Simulation summary

With r2SCAN, we obtain for monoclinic In2Ag6Cu3 (C2/m) a mean distance from the Cu site to its 12 nearest neighbours of 2.851 Å.
With PBEsol, we obtain for Cu3Co4Ru (Cm) a mean distance from the Cu site to its 12 nearest neighbours of 2.516 Å.